Relaxed structures from a DFT study of an O vacancy near the interface of amorphous ZrO2 on amorphous SiO2

They can include metastable forms and reference structures, such as a clean host or a free molecule. Learned potentials proposed many of the starting structures, and made any amorphous part.

A periodic cell (O149Si35Zr40, charge -1, net moment 1 μB), relaxed in HSE06:
224
Lattice="11 0 0 0 11 0 0 0 24.5741" pbc="T T T"
O 7.046 3.69 0.086
Zr 8.018 7.382 0.146
Si 8.021 2.386 0.214
Zr 3.243 10.739 0.354
O 0.73 8.661 0.465
O 1.153 3.32 0.564
O 7.069 1.255 0.94
Zr 4.305 7.588 0.998
O 9.313 2.829 1.106
Zr 10.585 4.693 1.19
O 6.214 8.023 1.247
O 1.517 0.268 1.325
Zr 10.764 10.272 1.264
O 9.011 8.739 1.424
O 8.695 5.869 1.501
Zr 7.289 10.121 1.543
O 9.108 0.172 2.039
O 3.883 0.879 2.037
O 3.381 9.294 1.97
Zr 2.244 2.175 2.109
O 0.647 5.889 2.343
O 4.277 3.368 2.465
O 3.42 6.7 2.57
Zr 5.684 1.939 2.741
O 5.843 10.808 2.932
O 0.291 1.752 3.026
O 7.408 2.994 3.025
O 0.202 9.081 2.974
Zr 9.306 1.947 3.178
O 9.816 4.166 3.249
Zr 7.862 4.981 3.209
Zr 1.64 7.627 3.365
O 7.552 9.162 3.353
O 1.928 3.698 3.458
Zr 9.346 8.283 3.486
Zr 3.628 10.506 3.63
Zr 3.89 4.969 3.7
O 5.931 5.468 3.652
O 8.295 6.658 4.338
O 8.197 0.6 4.403
Zr 0.449 4.926 4.411
O 10.889 7.099 4.499
O 2.666 8.835 4.612
O 5.31 1.663 4.663
O 2.207 6.027 4.731
Zr 6.663 10.152 4.889
Zr 1.166 2.06 4.992
O 9.923 2.334 5.264
O 4.66 10.222 5.293
O 3.995 3.933 5.439
O 9.293 9.053 5.383
O 7.591 4.424 5.471
O 6.168 8.231 5.519
O 0.283 0.201 5.657
Zr 6.531 6.257 5.663
O 4.502 6.36 5.688
O 1.389 3.905 5.968
Zr 9.213 0.4 6.138
O 10.189 5.268 6.118
Zr 9.853 7.281 6.324
Zr 4.152 8.404 6.254
Zr 4.479 2.196 6.436
Zr 9.004 3.654 6.622
O 2.494 1.62 6.688
Zr 2.815 5.186 6.705
O 7.303 10.685 6.744
O 8.04 6.728 7.119
O 0.479 8.074 7.229
Zr 0.895 10.125 7.171
O 8.402 1.841 7.284
O 2.817 9.701 7.448
O 3.203 7.042 7.616
O 4.904 0.558 7.658
O 5.957 2.865 7.713
O 9.891 10.352 7.809
O 3.469 3.677 8.049
O 5.108 8.752 8.011
O 1.276 5.538 8.144
O 0.068 3.023 8.184
Zr 6.793 0.963 8.339
O 5.801 5.743 8.273
Zr 1.872 2.239 8.566
O 8.831 4.245 8.574
O 1.007 0.394 8.73
Zr 1.674 7.436 8.914
Zr 7.787 6.014 9.046
Zr 4.004 10.357 9.078
Zr 10.855 4.63 9.347
Zr 5.137 3.986 9.376
O 9.791 6.504 9.372
Zr 4.897 7.364 9.445
O 3.368 1.297 9.66
O 6.08 10.437 9.726
O 8.444 1.071 9.763
O 3.192 8.515 9.793
O 0.42 8.919 9.774
Zr 10.181 10.747 9.796
O 6.937 7.587 9.925
O 3.78 5.797 10.087
O 5.995 2.191 10.188
O 6.922 4.593 10.315
O 1.424 3.564 10.44
O 1.071 6.271 10.624
Zr 8.014 2.868 10.694
O 9.072 9.266 10.77
O 9.86 3.704 11.015
Zr 10.405 7.641 11.051
Zr 7.066 9.354 11.103
O 10.907 0.927 11.159
O 4.027 3.646 11.174
O 3.892 10.581 11.441
O 5.124 8.325 11.451
Zr 4.222 1.669 11.55
Zr 2.607 5.072 11.583
Zr 0.284 2.612 12.018
O 8.953 6.623 12.074
O 7.341 10.843 12.337
Si 4.188 9.296 12.364
O 2.395 1.889 12.523
O 7.927 2.371 12.57
O 0.363 7.825 12.746
O 5.484 1.573 13.055
Si 7.038 1.163 13.198
O 0.984 4.333 13.173
O 3.469 5.894 13.194
O 7.253 8.19 13.158
O 2.933 8.688 13.188
Si 8.384 7.043 13.496
O 5.2 9.728 13.593
O 0.306 1.864 13.896
Si 1.839 1.416 13.995
O 1.979 10.848 14.177
O 7.697 5.856 14.345
Si 0.055 7.585 14.297
Si 6.16 8.656 14.31
O 9.618 4.151 14.498
O 9.453 7.788 14.469
Si 2.307 9.34 14.545
Si 0.216 4.556 14.613
Si 4.308 6.041 14.552
O 5.351 7.301 14.598
O 7.458 0.895 14.74
O 5.046 4.61 14.792
O 0.403 6.133 14.874
O 2.752 2.149 15.09
O 0.968 8.641 15.097
Si 8.372 4.77 15.342
O 7.039 9.367 15.472
O 3.37 9.302 15.764
O 7.194 3.807 15.936
O 3.474 6.296 15.94
Si 7.645 10.834 15.918
O 0.678 3.868 16.004
Si 5.579 3.905 16.15
O 4.911 2.455 16.456
O 9.18 10.891 16.459
Si 3.365 1.994 16.569
O 9.053 5.493 16.614
O 0.275 1.432 17.037
O 3.088 0.51 17.112
O 6.789 0.262 17.213
Si 3.343 9.937 17.244
Si 0.869 2.941 17.301
O 5.058 4.816 17.405
Si 4.209 6.208 17.387
Si 9.986 0.651 17.647
O 2.469 2.913 17.561
O 5.335 7.34 17.645
O 4.744 9.828 17.966
Si 8.903 5.718 18.192
O 2.349 9.082 18.187
O 9.133 1.795 18.446
Si 6.16 10.378 18.385
O 3.111 6.496 18.54
O 7.606 6.548 18.52
O 0.143 3.456 18.662
O 10.176 6.538 18.721
O 7.011 9.048 18.745
Si 6.425 7.539 18.821
O 10.374 10.577 18.796
O 8.699 4.318 18.955
Si 2.586 7.874 19.249
Si 9.675 3.091 19.265
O 6.011 0.29 19.686
O 1.201 7.551 19.936
Si 10.656 7.221 20.094
O 5.862 7.168 20.292
Si 9.912 10.213 20.308
O 3.594 8.369 20.43
O 9.888 8.607 20.43
O 8.44 10.771 20.653
Si 7.029 0.505 20.9
O 9.665 2.872 20.882
O 7.211 2.089 21.039
O 10.426 6.18 21.316
Si 4.686 7.571 21.329
O 10.954 10.911 21.337
Si 8.363 2.859 21.859
O 3.933 6.279 21.943
O 7.801 4.325 22.217
O 6.32 10.95 22.223
O 5.36 8.514 22.477
Si 0.453 0.328 22.812
O 1.034 1.857 22.818
O 1.028 7.524 22.753
O 5.202 4.227 22.898
Si 10.64 6.626 22.866
O 2.611 4.098 23.02
Si 3.878 5.142 23.118
Si 6.077 9.755 23.248
O 1.737 10.272 23.152
O 8.567 2.074 23.273
O 9.404 7.515 23.346
Si 6.691 4.623 23.37
Si 1.595 8.666 23.711
Si 1.959 2.811 23.776
O 6.78 6.157 23.772
O 10.755 5.411 23.925
O 10.42 0.009 23.977
O 7.445 9.371 24.029
O 3.157 8.599 24.126
O 3.061 1.813 24.439
O 3.93 5.92 24.525
O 5.186 10.32 24.485

A periodic cell (O149Si35Zr40, charge -2), relaxed in HSE06:
224
Lattice="11 0 0 0 11 0 0 0 24.5741" pbc="T T T"
O 7.033 3.673 0.053
Zr 8.01 7.372 0.149
Si 7.999 2.364 0.198
Zr 3.25 10.732 0.376
O 0.739 8.67 0.476
O 1.155 3.312 0.558
O 7.047 1.238 0.92
Zr 4.292 7.562 1.01
O 9.295 2.787 1.087
Zr 10.548 4.672 1.162
O 6.201 8.015 1.233
O 1.512 0.283 1.333
Zr 10.769 10.266 1.285
O 8.653 5.81 1.428
O 8.99 8.725 1.427
Zr 7.282 10.119 1.543
O 3.468 9.312 1.94
O 9.098 0.168 2.039
O 3.864 0.882 2.058
Zr 2.24 2.192 2.116
O 0.529 5.981 2.216
O 4.249 3.362 2.498
O 3.398 6.655 2.561
Zr 5.669 1.936 2.753
O 5.835 10.825 2.937
O 0.295 1.778 3.05
O 7.394 2.989 2.994
O 0.173 9.152 3.003
Zr 9.295 1.953 3.168
O 9.785 4.154 3.242
Zr 7.876 4.977 3.176
Zr 1.579 7.523 3.38
O 7.534 9.188 3.353
O 1.888 3.735 3.459
Zr 9.355 8.362 3.521
O 5.93 5.461 3.624
Zr 3.596 10.473 3.65
Zr 3.924 4.985 3.736
Zr 0.478 5.093 4.288
O 8.28 6.68 4.284
O 8.196 0.621 4.406
O 10.834 7.171 4.541
O 2.698 8.856 4.627
O 5.358 1.696 4.691
O 2.303 6.077 4.854
Zr 6.652 10.184 4.889
Zr 1.134 2.094 5.026
O 9.94 2.33 5.252
O 4.656 10.256 5.307
O 9.24 9.112 5.432
O 3.927 3.907 5.452
O 7.604 4.432 5.452
O 6.155 8.266 5.49
Zr 6.58 6.295 5.612
O 0.299 0.232 5.657
O 4.585 6.332 5.72
O 1.313 3.846 5.964
Zr 9.21 0.405 6.141
O 10.178 5.314 6.129
Zr 4.14 8.382 6.218
Zr 9.86 7.306 6.349
Zr 4.468 2.198 6.434
Zr 9.04 3.688 6.576
O 2.463 1.585 6.676
Zr 2.721 5.188 6.675
O 7.296 10.711 6.757
O 8.019 6.741 7.124
Zr 0.926 10.151 7.166
O 8.411 1.866 7.272
O 0.492 8.106 7.252
O 2.83 9.696 7.453
O 3.2 7.03 7.617
O 4.898 0.573 7.67
O 5.948 2.874 7.716
O 9.914 10.375 7.816
O 5.104 8.746 8.008
O 3.453 3.646 8.07
O 0.077 3.002 8.229
O 1.247 5.543 8.159
Zr 6.802 0.984 8.327
O 5.786 5.733 8.338
Zr 1.887 2.242 8.576
O 8.848 4.259 8.551
O 1.035 0.378 8.753
Zr 1.685 7.443 8.919
Zr 7.779 6 9.044
Zr 4.013 10.355 9.069
Zr 5.123 3.986 9.369
Zr 10.843 4.633 9.354
O 9.777 6.511 9.391
Zr 4.899 7.366 9.434
O 3.368 1.294 9.681
O 6.089 10.436 9.718
O 8.444 1.069 9.761
O 3.194 8.523 9.803
O 0.425 8.92 9.803
Zr 10.198 10.744 9.797
O 6.942 7.586 9.93
O 3.75 5.814 10.096
O 5.989 2.188 10.201
O 6.938 4.572 10.322
O 1.425 3.573 10.464
O 1.06 6.274 10.634
Zr 8.012 2.856 10.702
O 9.075 9.27 10.775
O 9.853 3.706 11.027
Zr 10.403 7.639 11.054
Zr 7.066 9.355 11.084
O 10.899 0.934 11.171
O 4.029 3.655 11.186
Zr 4.233 1.675 11.55
O 5.131 8.327 11.459
O 3.908 10.588 11.456
Zr 2.604 5.081 11.581
Zr 0.285 2.62 12.018
O 8.957 6.615 12.09
O 7.326 10.831 12.349
Si 4.195 9.298 12.367
O 2.397 1.888 12.528
O 7.928 2.36 12.582
O 0.359 7.819 12.76
O 5.482 1.573 13.075
Si 7.034 1.154 13.205
O 0.981 4.338 13.186
O 3.469 5.897 13.209
O 7.252 8.184 13.166
O 2.928 8.692 13.18
Si 8.382 7.04 13.503
O 5.192 9.72 13.615
O 0.308 1.876 13.907
Si 1.836 1.414 13.993
O 1.95 10.843 14.175
Si 0.048 7.579 14.306
Si 6.163 8.652 14.316
O 7.695 5.848 14.35
O 9.618 4.141 14.516
O 9.446 7.784 14.485
Si 2.294 9.338 14.533
Si 0.216 4.552 14.622
Si 4.311 6.039 14.56
O 5.358 7.296 14.62
O 7.465 0.889 14.748
O 5.05 4.606 14.802
O 0.392 6.13 14.894
O 2.758 2.129 15.095
O 0.965 8.633 15.105
Si 8.372 4.767 15.349
O 7.048 9.361 15.478
O 3.361 9.306 15.748
O 7.198 3.802 15.949
Si 7.667 10.824 15.917
O 0.688 3.87 16.015
O 3.48 6.288 15.954
Si 5.583 3.895 16.156
O 9.209 10.882 16.444
O 4.923 2.44 16.455
Si 3.376 1.983 16.57
O 9.048 5.503 16.616
O 0.298 1.427 17.031
O 3.1 0.505 17.13
O 6.838 0.25 17.23
Si 3.356 9.93 17.23
Si 0.887 2.936 17.303
O 5.054 4.795 17.416
Si 4.212 6.191 17.399
Si 10.008 0.645 17.636
O 2.488 2.911 17.561
O 5.345 7.313 17.663
O 4.778 9.809 17.904
Si 8.919 5.718 18.196
O 2.373 9.076 18.182
O 9.153 1.793 18.427
Si 6.175 10.36 18.379
O 3.11 6.484 18.546
O 7.621 6.536 18.548
O 0.167 3.441 18.671
O 10.195 6.544 18.709
Si 6.431 7.518 18.842
O 7.012 9.028 18.763
O 10.4 10.578 18.787
O 8.726 4.312 18.949
Si 2.596 7.87 19.249
Si 9.694 3.08 19.263
O 5.997 0.274 19.674
O 1.207 7.569 19.933
Si 10.662 7.229 20.088
O 5.864 7.141 20.306
Si 9.924 10.218 20.299
O 3.612 8.368 20.417
O 9.886 8.613 20.413
O 8.447 10.781 20.609
Si 7.032 0.504 20.876
O 9.67 2.855 20.876
O 7.213 2.089 21
O 10.427 6.186 21.299
Si 4.687 7.564 21.336
O 10.958 10.908 21.336
Si 8.359 2.848 21.845
O 3.916 6.279 21.94
O 7.803 4.316 22.193
O 6.343 10.945 22.2
O 5.361 8.522 22.462
Si 0.459 0.315 22.82
O 1.05 1.841 22.816
O 1.02 7.516 22.761
O 5.204 4.226 22.857
Si 10.637 6.604 22.862
O 2.615 4.082 23.004
Si 3.877 5.129 23.108
O 1.741 10.257 23.148
Si 6.079 9.761 23.237
O 8.545 2.052 23.251
Si 6.69 4.622 23.346
O 9.404 7.494 23.349
O 6.775 6.156 23.736
Si 1.596 8.655 23.719
Si 1.966 2.801 23.779
O 10.753 5.356 23.868
O 10.42 0.003 23.974
O 7.437 9.369 24.022
O 3.159 8.573 24.126
O 5.176 10.354 24.441
O 3.073 1.82 24.452
O 3.937 5.894 24.516

A periodic cell (O299Si70Zr80, charge +2), relaxed in HSE06:
449
Lattice="11 11 0 -11 11 0 0 0 24.5741" pbc="T T T"
Zr -3.007 7.435 0.108
O -4.001 14.739 0.114
O 7.062 14.683 0.108
Zr -2.982 18.356 0.126
Si -3.057 13.415 0.219
Si 8.042 13.384 0.212
Zr 3.318 10.798 0.258
Zr -7.838 10.711 0.369
O 1.133 3.367 0.501
O 0.814 19.632 0.478
O 0.788 8.808 0.601
O 1.189 14.297 0.587
Zr -6.686 7.552 0.941
Zr 4.326 7.604 0.909
O -4.047 12.311 0.953
O 7.095 12.257 0.953
O -1.657 2.831 1.122
Zr -0.498 4.773 1.167
O 6.234 8.044 1.246
O -4.807 8.05 1.209
O -9.617 11.352 1.204
O -1.782 13.839 1.158
Zr -0.419 15.654 1.193
Zr -0.288 21.206 1.159
O -1.98 8.762 1.377
Zr -0.183 10.477 1.425
O 1.667 11.309 1.355
O -1.979 19.74 1.399
Zr -3.729 10.137 1.497
Zr 7.265 10.111 1.496
O -2.309 16.856 1.511
O -2.297 5.938 1.602
O 3.441 9.299 1.941
O 4.021 11.926 1.909
Zr 2.072 2.253 1.969
O -7.546 9.315 1.969
O -2.027 11.182 2.03
O 9.14 11.189 2.009
Zr 2.269 13.165 2.101
O -7.38 11.894 2.188
O 0.622 5.92 2.333
O -6.78 14.447 2.412
O 0.602 16.898 2.354
O 3.43 6.723 2.497
O 4.17 14.396 2.576
O 3.438 17.717 2.562
Zr -5.445 12.981 2.692
Zr 5.692 12.991 2.761
O -5.173 10.806 2.888
O 0.213 20.084 2.943
O 0.156 9.153 3.027
O 5.879 10.837 2.965
O 0.112 12.426 2.968
Zr -1.68 1.905 3.15
O -3.762 13.974 3.139
O 7.47 13.983 3.062
O 0.42 1.588 3.191
Zr -1.789 12.897 3.191
Zr -3.165 15.985 3.205
O -1.12 4.134 3.266
Zr -3.104 4.99 3.328
Zr 1.69 7.737 3.28
O -3.48 9.057 3.28
O 7.576 9.175 3.316
O -1.241 15.138 3.281
Zr 1.663 18.671 3.343
Zr -1.667 8.214 3.368
O 1.515 14.5 3.45
O 1.82 3.563 3.517
Zr 3.747 10.512 3.54
Zr -1.647 19.276 3.452
Zr -7.058 10.421 3.632
Zr 3.926 5.052 3.684
O -5.078 16.506 3.676
O -5.027 5.433 3.768
Zr 3.981 16.072 3.774
O 2.555 12.066 3.964
O -2.685 17.647 4.317
Zr 0.389 5.11 4.374
O -2.564 6.613 4.409
O 8.275 11.62 4.402
Zr 0.348 16.02 4.388
O -0.031 7.183 4.484
O 2.733 8.843 4.545
O -2.832 11.555 4.471
O -6.338 12.49 4.506
O -0.071 18.15 4.507
O 2.22 6.041 4.649
O -8.216 8.86 4.566
O 5.361 12.722 4.676
O 2.178 17.005 4.678
Zr 6.724 10.12 4.894
Zr -4.08 9.847 5.029
Zr 1.056 2.148 5.131
Zr 1.123 13.009 5.052
O 4.725 10.203 5.25
O -0.973 2.383 5.295
O -1.885 9.048 5.329
O -6.075 10.016 5.287
O -1.029 13.36 5.256
O 3.829 14.853 5.4
O -7.039 14.95 5.415
O -1.732 20.077 5.355
O -3.324 4.383 5.543
O 6.198 8.213 5.52
O -3.408 15.434 5.496
O 4.489 6.367 5.676
O -4.749 7.991 5.662
O -10.67 11.208 5.675
O 0.271 11.181 5.692
Zr -4.469 17.247 5.722
O 4.448 17.241 5.699
O 1.268 3.975 5.886
O 1.229 14.897 5.881
Zr -4.491 6.059 5.967
O -0.799 5.339 6.078
O -0.847 16.338 6.085
Zr 4.169 8.423 6.246
Zr -1.779 11.432 6.192
Zr 9.23 11.389 6.168
Zr -1.185 7.332 6.289
Zr -6.82 8.316 6.283
Zr -1.16 18.341 6.337
Zr -6.596 13.212 6.443
Zr 4.439 13.17 6.425
O -8.582 12.629 6.618
Zr -1.975 14.685 6.638
Zr -1.885 3.667 6.734
Zr 2.807 5.218 6.684
O 7.338 10.693 6.742
O 2.401 12.619 6.704
Zr 2.731 16.142 6.7
O -3.628 10.63 6.844
O -2.951 17.77 7.133
O -2.882 6.691 7.207
O 0.459 8.092 7.208
Zr -10.076 10.119 7.208
Zr 0.91 10.13 7.229
O 0.497 19.08 7.217
O -2.643 12.885 7.253
O 8.412 12.864 7.259
O -8.148 9.697 7.388
O 2.837 9.717 7.42
O 3.175 7.047 7.572
O 4.903 11.545 7.632
O -6.114 11.553 7.596
O 3.191 17.99 7.614
O -5.09 13.873 7.67
O 5.912 13.874 7.66
O 9.906 10.343 7.809
O -1.103 10.356 7.822
O 3.418 3.645 7.995
O -5.889 8.726 8.014
O 5.115 8.74 8.004
O 3.424 14.668 8.029
O 0.075 3.06 8.112
O 1.283 5.524 8.12
O 1.232 16.527 8.11
O -5.122 5.736 8.151
O 0.06 14.024 8.161
O -5.182 16.751 8.219
Zr -4.236 11.986 8.343
Zr 6.779 11.987 8.34
O -2.151 4.233 8.649
O -2.167 15.263 8.565
Zr 1.857 2.251 8.676
O -9.981 11.413 8.733
Zr 1.847 13.229 8.655
O 1.006 11.388 8.79
Zr 1.66 7.423 8.902
Zr 1.658 18.412 8.919
Zr -3.162 6.044 9.145
Zr -6.976 10.344 9.066
Zr 4.027 10.348 9.086
Zr -3.202 17.039 9.059
Zr -0.117 4.64 9.393
O -1.16 6.493 9.399
Zr 4.901 7.357 9.448
Zr -5.861 14.992 9.358
Zr 5.133 14.967 9.359
Zr -0.159 15.624 9.362
O -1.194 17.509 9.365
Zr -6.114 7.354 9.469
O -7.603 12.294 9.636
O 3.405 12.3 9.648
O -4.944 10.453 9.714
O 6.087 10.453 9.714
O -2.561 12.086 9.738
O 8.463 12.096 9.737
O 0.43 19.923 9.743
O -7.813 8.508 9.758
O 3.186 8.498 9.758
O 0.424 8.911 9.76
Zr -0.847 10.755 9.823
Zr 10.165 10.757 9.813
O -4.081 7.608 9.914
O 6.934 7.598 9.92
O 3.799 5.767 10.052
O -4.998 13.201 10.149
O 6.027 13.208 10.128
O 3.819 16.761 10.06
O -4.113 4.618 10.307
O -4.095 15.603 10.291
O 1.429 3.519 10.415
O 1.406 14.54 10.429
O 1.097 6.236 10.61
O 1.089 17.257 10.614
Zr -2.998 13.874 10.699
Zr 8.026 13.889 10.685
O -1.929 9.26 10.784
O 9.074 9.274 10.766
O -1.116 3.709 11.032
O -1.157 14.721 11.011
O -0.069 0.945 11.135
Zr -0.569 7.65 11.074
Zr -3.942 9.364 11.122
Zr 7.062 9.36 11.124
O 4.021 14.624 11.149
Zr -0.589 18.655 11.058
O -0.124 11.948 11.166
O -6.974 14.631 11.151
O -5.894 8.328 11.425
O 5.113 8.326 11.423
O -7.127 10.574 11.433
O 3.88 10.571 11.415
Zr 2.636 5.068 11.605
Zr -6.784 12.655 11.567
Zr 4.188 12.655 11.578
Zr 2.617 16.05 11.611
O -2.071 6.612 11.998
Zr 0.277 2.601 12.081
Zr 0.247 13.624 12.056
O -2.044 17.644 12.057
O -3.641 10.875 12.299
O 7.371 10.871 12.306
Si -6.816 9.293 12.367
Si 4.183 9.292 12.355
O -8.602 12.907 12.532
O 2.372 12.893 12.52
O -3.067 13.39 12.569
O 7.951 13.389 12.552
O 0.405 7.731 12.748
O 0.378 18.856 12.729
O -5.503 12.577 13.036
O 5.505 12.585 13.016
O -3.735 8.183 13.113
O 7.259 8.206 13.144
O 0.984 4.324 13.201
O 3.499 5.909 13.168
O -8.041 8.662 13.21
O 2.93 8.69 13.174
Si -3.946 12.172 13.2
Si 7.061 12.18 13.186
O 1.019 15.343 13.152
O 3.492 16.872 13.186
Si -2.622 7.008 13.443
Si -2.605 18.061 13.489
O -5.765 9.727 13.558
O 5.22 9.741 13.551
O 0.325 1.819 13.92
O 0.292 12.872 13.907
Si -9.128 12.406 14.019
Si 1.826 12.418 14.006
O 1.963 10.848 14.138
O -8.938 10.842 14.153
O -3.307 5.813 14.273
Si 0.066 7.552 14.308
Si -4.817 8.645 14.288
Si 6.17 8.681 14.307
O -3.282 16.877 14.343
Si 0.071 18.616 14.287
O -1.542 7.741 14.408
O -1.354 15.181 14.431
O -1.531 18.811 14.448
Si 4.327 6.06 14.547
O -5.625 7.29 14.55
Si 2.296 9.346 14.531
O -1.368 4.162 14.567
O 5.358 7.329 14.591
Si -8.661 9.334 14.566
Si 0.24 15.584 14.601
Si 4.334 17.029 14.556
Si 0.233 4.552 14.666
O -3.519 11.884 14.725
O 7.469 11.914 14.722
O -5.927 15.635 14.764
O 5.048 15.59 14.799
O 0.44 17.16 14.837
O 0.431 6.126 14.931
O 0.949 8.655 15.072
O -8.218 13.144 15.103
O 2.746 13.159 15.081
O 0.973 19.674 15.091
Si -2.593 15.774 15.316
Si -2.649 4.792 15.358
O -3.926 9.349 15.435
O 7.055 9.399 15.453
O 3.37 9.317 15.732
O -7.615 9.287 15.794
O 3.465 6.302 15.913
Si -3.372 10.826 15.917
Si 7.689 10.857 15.903
O -3.778 14.821 15.904
O 7.192 14.804 15.943
O 3.529 17.321 15.949
O 0.71 3.84 16.033
O 0.684 14.891 15.987
Si -5.391 14.937 16.13
Si 5.574 14.881 16.166
O 9.237 10.917 16.399
O -6.041 13.483 16.429
O -1.865 10.896 16.519
O 4.893 13.434 16.46
O -2.057 5.62 16.612
Si -7.572 12.998 16.575
Si 3.337 12.998 16.575
O -1.873 16.442 16.594
O 0.223 12.473 17.027
O 0.348 1.398 17.059
O -4.324 11.239 17.144
O -7.793 11.509 17.122
O 3.014 11.513 17.09
Si 3.347 9.954 17.216
O 6.877 11.287 17.221
Si 0.929 2.911 17.331
Si -7.644 9.927 17.277
Si 0.84 13.97 17.3
Si 4.173 6.212 17.377
O 5.049 15.785 17.42
O -5.924 15.854 17.374
Si 4.291 17.226 17.387
O 2.531 2.903 17.572
O -5.484 7.268 17.583
Si 10.031 11.629 17.628
O 2.44 13.923 17.559
O 5.236 7.394 17.676
Si -1.043 11.687 17.676
O 4.775 9.918 17.88
O -6.269 9.71 18.039
Si -2.056 5.747 18.213
O -8.694 9.128 18.212
O 2.386 9.068 18.158
Si -2.127 16.722 18.155
O -3.46 17.547 18.323
Si -4.859 10.36 18.367
Si 6.19 10.403 18.361
O 3.053 6.458 18.52
O -1.912 12.828 18.461
O 9.196 12.769 18.453
O 3.226 17.594 18.543
O 0.099 14.497 18.65
O 0.214 3.419 18.696
O -0.727 6.521 18.694
O 7.001 9.048 18.726
O -3.934 9.076 18.708
O -0.894 17.568 18.724
O -3.278 6.578 18.767
Si 6.409 7.543 18.777
Si -4.504 7.562 18.834
O 10.36 10.507 18.75
O -0.612 10.652 18.845
O -2.23 4.299 18.886
O -2.348 15.355 18.974
Si 2.606 7.867 19.227
Si -1.272 3.078 19.257
Si -1.363 14.128 19.27
Si 2.579 18.909 19.259
O -4.997 11.311 19.64
O 6.036 11.297 19.674
O 1.199 18.472 19.894
O 1.235 7.62 19.98
Si -0.309 7.252 20.065
Si -0.351 18.197 20.09
O 5.936 7.144 20.281
O -5.187 7.274 20.272
Si -1.114 10.23 20.328
Si 9.927 10.189 20.276
O 3.669 8.36 20.364
O -1.115 8.622 20.389
O -7.489 8.418 20.501
O -1.082 19.592 20.474
O -2.594 10.776 20.661
O 8.468 10.764 20.653
O -1.319 2.891 20.882
Si -3.999 11.529 20.869
Si 7.056 11.5 20.885
O -1.363 13.901 20.892
O -3.815 13.111 21.035
O 7.231 13.081 21.058
O -0.544 6.227 21.309
Si -6.348 7.619 21.328
Si 4.732 7.554 21.281
O -0.569 17.143 21.312
O 0.004 21.91 21.264
O -0.128 10.902 21.434
Si -2.616 2.865 21.856
O 3.943 6.274 21.885
Si -2.668 13.877 21.86
O 3.954 17.291 21.942
O -3.189 4.324 22.237
O 6.34 10.933 22.207
O -4.738 10.985 22.184
O -3.219 15.345 22.24
O -5.672 8.532 22.51
O 5.376 8.486 22.47
O 1.044 1.816 22.813
Si -0.41 6.707 22.845
Si -10.542 11.288 22.753
O 0.993 12.908 22.814
O 1.051 18.459 22.761
O 0.966 7.612 22.851
Si 0.415 11.378 22.866
O -5.825 15.223 22.892
O 5.206 15.215 22.906
Si -0.341 17.562 22.858
O 2.591 4.1 22.957
O 2.593 15.128 22.996
Si 3.858 5.153 23.061
O -9.258 10.237 23.139
Si 3.884 16.139 23.088
Si 6.121 9.723 23.212
Si -4.991 9.818 23.227
O 1.717 10.342 23.195
O -1.668 7.59 23.28
O -2.489 13.096 23.294
O 8.607 13.088 23.283
Si -4.305 4.608 23.382
Si -4.346 15.642 23.369
O -1.559 18.458 23.376
Si 1.965 2.813 23.71
Si 1.957 13.836 23.743
Si 1.619 19.622 23.68
O -4.219 6.134 23.824
Si 1.563 8.751 23.788
O -4.273 17.179 23.778
O -0.342 5.5 23.937
O 10.388 10.917 23.877
O -0.234 16.349 23.936
O 7.489 9.343 23.999
O -3.622 9.434 24.028
O -7.824 8.591 24.119
O 3.155 8.659 24.099
O -0.543 11.12 24.115
O -5.901 10.423 24.444
O 3.083 12.842 24.366
O 3.878 5.943 24.466
O 5.265 10.28 24.496
O -7.955 12.861 24.483
O 3.925 16.889 24.518
